DFT results

[B3LYP-D4/C-PCM with 12 explicit outer waters] aqueous species Co(C6H5O2)(H2O)4⁺, octahedral, quartet, ligand bound by 1 phenolic O and 1 phenolic OH, protonated at coordinated phenolic O; ligand, in any protonation state: catecholate: mean bond length from Co to the ligand's phenolic O = 2.074 Å, mean bond length from Co to the ligand's phenolic OH = 2.121 Å, mean Co–O(aqua) distance = 2.151 Å, total number of HBs donated to the outer solvating waters = 9, total number of HBs accepted from the outer solvating waters = 6